Computed values

crystal & system & theory & distance between La and C [angstrom] & La–Cl interatomic distance (central atom to ligand) [angstrom] & smallest angle between La–C and La–Cl bonds at the same La atom [°] & maximum C-La-Cl angle [°] & Cl-La-Cl bond angle [°] \\
\hline
gaseous LaMeCl2⁻ & doublet, anion of: dichloro(methyl)lanthanum & ωB97X-D3(BJ) & 2.520 & 2.682 & 109 & 110 & 116 \\